{"compound": "bulk GaN in the wurtzite structure", "system": "no applied stress", "method": "PBEsol on r2SCAN+rVV10 geometries", "remark": "not checked against measurements", "optical permittivity normal to (0001)": 5.9}
{"compound": "bulk Zn0.67Mg0.33O in the wurtzite structure", "system": "ordered alloy with zigzag chains of the rarer cation, stress-free", "method": "PBEsol on r2SCAN+rVV10 geometries", "remark": "not checked against measurements", "optical permittivity normal to (0001)": 4.1}
{"compound": "bulk Al0.67Sc0.33N in the wurtzite structure", "system": "ordered alloy with zigzag chains of the rarer cation, stress-free", "method": "PBEsol on r2SCAN+rVV10 geometries", "remark": "not checked against measurements", "optical permittivity normal to (0001)": 5.7}
{"compound": "bulk ZnO in the wurtzite structure", "system": "no applied stress", "method": "PBEsol on r2SCAN+rVV10 geometries", "remark": "not checked against measurements", "optical permittivity normal to (0001)": 4.97}